Sc2O2Se (P-3m1)
functional: r2SCAN
calculated smallest direct gap: 2.461 eV

ordered AlP0.25As0.75 (C2/m)
functional: PBEsol
formation energy: -0.27 eV per atom

rock-salt CaO (Fm-3m), -1% biaxial strain in the (111) plane
functional: MS0
energy relative to the unstrained cell: 2.418 meV/atom
mean in-plane stress, positive in tension: -2.638 GPa

GaLuRb2Br6 (R-3)
functional: DD-r2SCANH
calculated smallest direct gap: 5.456 eV

Lu2LiO3H (Immm)
functional: DD-PBE0+SOC
calculated band gap: 3.78 eV

Mg2Zn3O5 (I-4m2)
functional: rigid-ion Morse (force field)
elastic constant C44: 63.59 GPa
Poisson's ratio (Hill average): 0.385
longitudinal speed of sound in a polycrystal: 6.366 km/s
transverse speed of sound in a polycrystal: 2.756 km/s
elastic Debye temperature: 406.6 K

Ga2ZnGeO6 (P-3m1)
functional: HSE06+D3(BJ)
calculated band gap: 1.23 eV

MoNb5 (P4/mmm)
functional: r2SCAN
phonon-limited resistivity at 300 K: 17.0 μΩ cm